First-principles data

Task: estimate the r²SCAN result for U₂RuC₂ (#139).
Answer: magnetic moment per atom 0.36 μ_B/atom

Q: What does PBEsol give for the HfAu₅(010) surface (#65) (12.0 Å thick layer)?
A: The surface energy σ is 1.12 J/m².

Task: estimate the r²SCAN result for MoMn₂Si (#12).
Answer: incompressibility 277 GPa

Task: estimate the HISS result for the Co₄ZnGa₃(11-20) surface (#166) (4.0 Å thick layer) (remark: doubtful: it includes the strain energy of another functional's geometry).
Answer: surface energy σ 0.30 J/m²

Task: estimate the HSE06 result for H substituting for O (site 3 of 9) in Cu3Mo2O9 (P-1) (1 in 18) (remark: doubtful: it includes the strain energy of another functional's geometry).
Answer: ΔE_sub 3.92 eV

Q: What does r2SCAN+rVV10 give for Co₂ZnSi (#123)?
A: The mean density of states in a window of roughly ±0.2 eV centred on EF is 0.524 states/eV per atom and the mean magnitude of the group velocity on the Fermi surface is 2.887 10⁵ m/s.

Q: What does PBEsol give for a neutral N-site vacancy (next to 4 Y and 2 Zr) in Y₅Zr₃N₈ (#166) (32-atom simulation cell, with respect to the elemental phases)?
A: The energy of formation is 4.05 eV.

Task: estimate the TM result for the IrB₃(11-20) surface (#194) (7.3 Å thick layer) (remark: doubtful: it includes the strain energy of another functional's geometry).
Answer: surface energy σ 2.44 J/m²